First-principles data

Within MACE-MPA-0+D3(BJ) (machine-learned potential), GeTi2O6 (C2, monoclinic) is found to have a lowest optical phonon frequency at Γ (imaginary shown as negative) of 91.78 cm^-1. intermetallic TiV2 (Fd-3m, cubic) was studied in DFT (LDA), where its calculated VBM–CBM gap equals 0.00 eV. Within DFT (LDA), scandium tantalate (P2_1, monoclinic) (+4.5% biaxial strain in (100), no Poisson relaxation) is found to have a calculated VBM–CBM gap of 3.08 eV. Within rev-vdW-DF2, GeWSe4 (P2/m, monoclinic) (in the SnWSe4 lattice) is found to have a mean nearest-neighbor separation of 2.569 angstrom and an average Ge-site bond length (6 nearest neighbors) of 2.725 angstrom.